DFT results

compound; symmetry; case; functional; remark; result
Hf4ZrS9Te; No. 156; neutral S vacancy defect (Vac_{S}) (site 5 of 9), 45-atom cell; r2SCAN+rVV10+SOC; -; average DOS within approximately ±0.4 eV of the Fermi level 0.284 states/eV per atom
(010) Ga3Al2P2Sb3 surface; No. 8; 8.3 Å film; N12-SX; -; calculated smallest direct gap 1.598 eV
Be3ZnTe4; No. 215; -; r2SCAN meta-GGA; -; bulk modulus 58 GPa
(001) RbInPo surface; No. 63; 11.0 Å film; HSE06 hybrid DFT; -; VBM depth below vacuum 3.56 eV
(100) HfNbPd surface; No. 129; 6.8 Å film; r2SCAN+D3(BJ)-ATM+SOC; -; surface energy per unit area 2.55 J/m²
La4Pt2Pd6Al7Ni; No. 111; far pair; DFT (PBEsol); -; average DOS within approximately ±0.4 eV of the Fermi level 0.716 states/eV per atom
MgPt3Ga3; R-3; -; PET-OMAD-S (machine-learned potential); -; "single-crystal elastic constant C44 49.02 GPa; νH 0.346; polycrystalline longitudinal elastic wave velocity vl 4.115 km s⁻¹; vt (polycrystal) 1.998 km s⁻¹; θD^el 265.0 K"
(10-10) W6Ag surface; No. 148; 6.9 Å film; r2SCAN meta-GGA; -; workfunction 4.63 eV
RuCuAl3; No. 107; -; PET-OMat-S (machine-learned potential); -; enthalpy of formation -0.43 eV per atom
MgAgCl3; No. 148; -; DFT-LDA; doubtful; directional harmonic mean hole mass ⟨1/mh*⟩⁻¹ 2.019 m_0
(100) Ge2C surface; No. 119; 7.0 Å film; optPBE-vdW; doubtful: it includes the strain energy of another functional's geometry; surface energy per unit area 1.21 J/m²
K5H3F2; C2/m; (010) surface, 7.7 Å film; DFT (PBEsol); -; VBM depth below vacuum 3.43 eV
Sr2Pd5P2; No. 123; neutral Pd vacancy defect (Vac_{Pd}) (12-fold site), 36-atom cell; r2SCAN meta-GGA; -; largest atomic shift in the host crystal 0.236 Å
SrY3In4; No. 123; neutral Sr vacancy defect (Vac_{Sr}), 32-atom cell; HSE06 hybrid DFT; -; average DOS within approximately ±0.4 eV of the Fermi level 0.492 states/eV per atom
ZnVAlO4; Imma; Mn substituting for V, 1 in 4; HSE06 hybrid DFT; -; "total spin moment ms of the cell 10 μ_B; largest atomic spin magnetic moment 3.528 μ_B"
(001) CrIrCo2 surface; No. 63; 4.0 Å film; HSE06 hybrid DFT; -; calculated bandgap 0.00 eV
Al10As5P3Sb2; Pm; -; DFT (PBEsol); -; calculated bandgap 0.00 eV
TeAsI; No. 11; 2D sheet, 1 layer; DFT-LDA; -; VBM depth below vacuum 5.49 eV
MoIr3; No. 194; Cu incorporated on the Ir sublattice (Cu_{Ir}), 1 in 18; r2SCAN meta-GGA; -; "a-axis length 5.492 Å; lattice parameter c 4.383 Å; average distance from the impurity site to the 12 nearest atoms 2.720 Å; volume change per atom -0.489 %"
(001) MgCuP surface; No. 129; 18.3 Å film; DFT (PBEsol); -; surface energy per unit area 0.83 J/m²
Ca4MgS5; No. 71; neutral Ca vacancy defect (Vac_{Ca}) (site 2 of 2), 30-atom cell; mBEEF; doubtful: the moment doesn't fit the electron count, so bands are partly filled on this k-mesh; "calculated widest gap in the density of states around EF 3.407 eV; calculated highest occupied to lowest unoccupied eigenvalue gap 0.000 eV"
(11-20) Ir2Cu3Al3 surface; No. 156; 6.2 Å film; r2SCAN meta-GGA; -; "⟨dNN⟩ 2.449 Å; distance between the top and bottom atomic planes of the slab 4.287 Å; smallest interatomic separation 2.353 Å"
(10-10) Hf4In2BN surface; No. 164; 5.8 Å film; HISS; -; workfunction 4.24 eV
MnI4; No. 2; neutral Mn self-interstitial (Mn_{i}), 30-atom cell, Mn-rich; optB88-vdW; doubtful: it includes the strain energy of another functional's geometry; defect formation enthalpy ΔHf -1.38 eV
TaMo2; No. 164; neutral Mo vacancy defect (Vac_{Mo}) (next to 8 Mo), 36-atom cell, Mo-rich; r2SCAN+SOC; doubtful: it includes the strain energy of another functional's geometry; defect formation enthalpy ΔHf 4.77 eV
(010) VAu surface; No. 11; 8.2 Å film; DFT (PBEsol); -; surface energy per unit area 1.57 J/m²
BaNiF6; R-3m; -; r2SCAN+rVV10; -; enthalpy of formation -2.82 eV per atom
rubidium silanide (RbSiH3); No. 11; (010) surface plane, 13.4 Å film; r2SCAN meta-GGA; -; surface energy per unit area 0.16 J/m²
ScCuSnS3; Cmc21; Cl substituting for S (next to 1 Cu, 2 Sc and 1 Sn), 8.33% Cl; vdW-DF-cx; -; "calculated widest gap in the density of states around EF 0.949 eV; calculated highest occupied to lowest unoccupied eigenvalue gap 0.000 eV"
TiSn3S4Te4; No. 12; -; r2SCAN meta-GGA; -; "a-axis length 12.87 Å; length of lattice vector b 8.657 Å; lattice parameter c 7.231 Å"
(100) Pt8Ge surface; No. 139; 12.4 Å film; SCAN+rVV10; -; workfunction 5.26 eV
ScAgTe2; R3m; -; HSE06 hybrid DFT; -; enthalpy of formation -1.00 eV per atom